Calculated properties

formula  space group  functional  remark  result  expt.
tetragonal Al1 Ti2 Zn1  I4/mmm  r2SCAN meta-GGA  -  density 5.015 g/cm3; average nearest-neighbor distance ⟨d<sub>NN</sub>⟩ 2.795 angstrom; unit-cell parameter a 3.953 angstrom; lattice parameter c 7.972 angstrom; mean Al-site bond distance (CN = 12) 2.803 angstrom  -
rhombohedral Bi1 Er2 Te1  R-3m  GGA-PBEsol  -  density 9.146 g/cm3; average nearest-neighbor distance ⟨d<sub>NN</sub>⟩ 3.115 angstrom; unit-cell parameter a 4.413 angstrom; lattice parameter c 21.67 angstrom; mean Er-site bond distance (CN = 6) 3.123 angstrom  -
orthorhombic Al3 Ru4 Sn1  Pmmm  r2SCAN meta-GGA  -  density 8.903 g/cm3; average nearest-neighbor distance ⟨d<sub>NN</sub>⟩ 2.590 angstrom; unit-cell parameter a 3.056 angstrom; b-axis length 4.298 angstrom; lattice parameter c 8.577 angstrom; mean Sn-site bond distance (CN = 8) 2.663 angstrom  -
cubic Be1 O2  Pa-3  r2SCAN meta-GGA  -  density 3.485 g/cm3; average nearest-neighbor distance ⟨d<sub>NN</sub>⟩ 1.577 angstrom; unit-cell parameter a 4.276 angstrom; mean Be-site bond distance (CN = 6) 1.817 angstrom  -
InGa2AlSb4  C2/m  r2SCAN meta-GGA  -  density 6.390 g/cm3; average nearest-neighbor distance ⟨d<sub>NN</sub>⟩ 2.890 angstrom; unit-cell parameter a 15.55 angstrom; b-axis length 4.078 angstrom; lattice parameter c 7.053 angstrom; angle β between the conventional lattice vectors a and c 116.8 degrees  -
Zr2VTa  R-3m  GGA-PBEsol  not the ground state  density 9.184 g/cm3; average nearest-neighbor distance ⟨d<sub>NN</sub>⟩ 2.890 angstrom; unit-cell parameter a 4.718 angstrom; lattice parameter c 11.66 angstrom; mean Ta-site bond distance (CN = 8) 2.898 angstrom  -
Ba3MgAg2  P4/mmm  r2SCAN meta-GGA  -  density 4.937 g/cm3; average nearest-neighbor distance ⟨d<sub>NN</sub>⟩ 3.570 angstrom; unit-cell parameter a 4.097 angstrom; lattice parameter c 13.07 angstrom; Ba-site bond distance averaged over the first neighbor shell 3.764 angstrom  -
rock salt ThN  Fm-3m  r2SCAN meta-GGA  -  density 11.83 g/cm3; average nearest-neighbor distance ⟨d<sub>NN</sub>⟩ 2.585 angstrom; unit-cell parameter a 5.169 angstrom; mean Th-site bond distance (CN = 6) 2.585 angstrom  density = 11.9 g/cm³, a = 5.159 Å (NaCl type, 298 K, melted, up to 1.2% oxygen impurity, Debye-Scherrer X-ray diffraction)
Mg2Cd3S5  Cm  GGA-PBEsol  -  density 3.810 g/cm3; average nearest-neighbor distance ⟨d<sub>NN</sub>⟩ 2.475 angstrom; unit-cell parameter a 13.50 angstrom; b-axis length 4.079 angstrom; lattice parameter c 9.950 angstrom; angle β between the conventional lattice vectors a and c 119.7 degrees  -
SrPtZn  P63/mmc  r2SCAN meta-GGA  -  density 8.211 g/cm3; average nearest-neighbor distance ⟨d<sub>NN</sub>⟩ 2.781 angstrom; unit-cell parameter a 4.365 angstrom; lattice parameter c 8.531 angstrom; mean Sr-site bond distance (CN = 12) 3.302 angstrom  -
orthorhombic Mg1 Sc2 Zr1  Pmm2  r2SCAN meta-GGA  -  density 3.597 g/cm3; average nearest-neighbor distance ⟨d<sub>NN</sub>⟩ 3.131 angstrom; unit-cell parameter a 3.233 angstrom; b-axis length 4.539 angstrom; lattice parameter c 6.464 angstrom; mean Mg-site bond distance (CN = 12) 3.242 angstrom  -
HfZrAuZn  P4mm  r2SCAN meta-GGA  -  density 11.68 g/cm3; average nearest-neighbor distance ⟨d<sub>NN</sub>⟩ 2.856 angstrom; unit-cell parameter a 3.360 angstrom; lattice parameter c 6.701 angstrom; mean Au-site bond distance (CN = 14) 3.121 angstrom  -
tetragonal Ga5 Rh4 Ru1  P4/mmm  r2SCAN meta-GGA  -  density 10.59 g/cm3; average nearest-neighbor distance ⟨d<sub>NN</sub>⟩ 2.578 angstrom; unit-cell parameter a 3.006 angstrom; lattice parameter c 14.96 angstrom; Ga-site bond distance averaged over the first neighbor shell 2.689 angstrom  -
PtPd6Ag  Fm-3m  r2SCAN meta-GGA  -  density 12.88 g/cm3; average nearest-neighbor distance ⟨d<sub>NN</sub>⟩ 2.779 angstrom; unit-cell parameter a 7.860 angstrom; mean Ag-site bond distance (CN = 12) 2.779 angstrom  -
tetragonal Ca1 In5 Li1  P4/mmm  r2SCAN meta-GGA  -  density 5.981 g/cm3; average nearest-neighbor distance ⟨d<sub>NN</sub>⟩ 2.965 angstrom; unit-cell parameter a 4.792 angstrom; lattice parameter c 7.508 angstrom; mean Li-site bond distance (CN = 8) 2.845 angstrom  -
rhombohedral F6 Ir1 Na1  R-3  r2SCAN meta-GGA  -  density 4.739 g/cm3; average nearest-neighbor distance ⟨d<sub>NN</sub>⟩ 1.938 angstrom  -